Calculated properties

compound; symmetry; system; theory; remark; result
monoclinic Ga5In2P2As5; Cm; point defect Vac_Ga⁰ (site 5 of 5), 42-atom cell, from the pure elements; r²SCAN; -; defect formation enthalpy ΔH_f 3.83 eV
CsYbS2; P63/mmc; As substituting for S, 1 in 16; PET-OMat-S (machine-learned potential); -; substitutional energy 3.02 eV
hexagonal Au4SrBa(11-20) surface; P6/mmm; 9.5 Å film; HSE06; doubtful; work function Φ 3.20 eV
hexagonal PtCoFe2; P-6m2; -; r²SCAN; -; "average DOS within approximately ±0.4 eV of the Fermi level 0.771 states/eV per atom; near-E_F spin polarization -61.00 %; maximum local spin moment 3.106 μB"
Sc3Sb2S; P-3m1; (11-20) surface, 7.8 Å film; LDA; -; average DOS within approximately ±0.2 eV of the Fermi level 0.461 states/eV per atom
hexagonal Zn2Ag3La; P6/mmm; point defect La_Ag⁰, 36-atom cell, from the pure elements; LDA; doubtful: it includes the strain energy of another functional's geometry; defect formation enthalpy ΔH_f 0.41 eV
orthorhombic TiZrHf2N2(010) surface; Amm2; 11.2 Å film; HSE06; -; calculated energy band gap 0.00 eV
orthorhombic AlIn2(010) surface; Fddd; 7.2 Å film; PBEsol; -; average DOS within approximately ±0.2 eV of the Fermi level 0.520 states/eV per atom
tetragonal GaHf2As3; P-4m2; -; HSE06; -; average DOS within approximately ±0.4 eV of the Fermi level 0.277 states/eV per atom
monoclinic Pt2HfS2Se4; C2/m; -; HISS+SOC; doubtful; average electron effective mass 0.70 m0
tetragonal AlPt8(100) surface; I4/mmm; 4.1 Å film; r²SCAN; -; surface energy γ 2.30 J/m²
Ca2LaSbO6; P21/c; (001) surface, 16.5 Å film; HISS+SOC; doubtful: the cells may differ in a second way, such as a distortion that only some of them made, so their differences needn't come from the stated change; calculated energy band gap 5.04 eV